crystal  symmetry  theory  remark  hole eff. mass (directional harmonic avg.) [m_e]
ordered MoS1.75Se0.25  Cm  DFT-LDA  -  0.785
LaLuCu2O2Se2  P4mm  mTASK  -  0.761
Be8SeO7  P3m1  r2SCAN+D3(BJ)  -  0.777
ScInAl2N4  P2/m  TM  doubtful  0.561